Crystal	Space group	Functional	Remark	Result
TaSbO₅	No. 26	MACE-MPA-0+D3(BJ) (machine-learned potential)	doubtful	arithmetic mean of the Voigt and Reuss shear moduli 79.74 GPa; polycrystalline Young's modulus (Hill) 209.7 GPa; frequency of the highest optical mode at Γ in the computed cell 914.2 cm-1; ν_VRH 0.315; longitudinal acoustic velocity (polycrystalline average) 6.760 km/s; speed of sound (shear waves, polycrystal) 3.515 km/s
Zn₂Cd₄S₅Se	No. 1	Stillinger-Weber (force field)	-	arithmetic mean of the Voigt and Reuss shear moduli 35.97 GPa; polycrystalline Young's modulus (Hill) 91.15 GPa; frequency of the highest optical mode at Γ in the computed cell 432.0 cm-1; energy relative to the composition-weighted average of Zn₆S₅Se and Cd₆S₅Se in their C222 forms 13.14 meV/atom; ν_VRH 0.267; longitudinal acoustic velocity (polycrystalline average) 4.850 km/s
ordered TlCl₀.₆Br₀.₄	No. 12	PET-OMat-S (machine-learned potential)	-	arithmetic mean of the Voigt and Reuss shear moduli 5.56 GPa; polycrystalline Young's modulus (Hill) 14.74 GPa; ν_VRH 0.325; longitudinal acoustic velocity (polycrystalline average) 1.917 km/s; speed of sound (shear waves, polycrystal) 0.977 km/s; elastic-constant Debye temperature TD 98.08 K
Sr₂Cu₂Zn	No. 71	PBEsol	doubtful: it relaxed to a cell whose proportions differ from the given one's by over 8%	arithmetic mean of the Voigt and Reuss shear moduli 15.87 GPa; polycrystalline Young's modulus (Hill) 40.61 GPa; ν_VRH 0.279; longitudinal acoustic velocity (polycrystalline average) 3.155 km/s; speed of sound (shear waves, polycrystal) 1.746 km/s; elastic-constant Debye temperature TD 202.3 K
CaPdP	No. 26	MACE-MPA-0 (machine-learned potential)	-	arithmetic mean of the Voigt and Reuss shear moduli 32.00 GPa; polycrystalline Young's modulus (Hill) 83.83 GPa; ν_VRH 0.310; longitudinal acoustic velocity (polycrystalline average) 4.869 km/s; speed of sound (shear waves, polycrystal) 2.556 km/s; elastic-constant Debye temperature TD 313.2 K
Mg₅IrPd₄	No. 123	PET-OMAD-S (machine-learned potential)	-	arithmetic mean of the Voigt and Reuss shear moduli 34.04 GPa; polycrystalline Young's modulus (Hill) 92.32 GPa; C11 119.8 GPa; C12 106.8 GPa; C13 92.90 GPa; C33 135.7 GPa
Na3TlI4	Cmmm	MACE-MPA-0 (machine-learned potential)	-	arithmetic mean of the Voigt and Reuss shear moduli 6.89 GPa; polycrystalline Young's modulus (Hill) 17.88 GPa; ν_VRH 0.298
Hf5Co4Zn	P4/mmm	MACE-MPA-0 (machine-learned potential)	-	arithmetic mean of the Voigt and Reuss shear moduli 49.98 GPa; polycrystalline Young's modulus (Hill) 133.6 GPa; C11 195.9 GPa; C12 107.5 GPa; C13 105.9 GPa; C33 196.5 GPa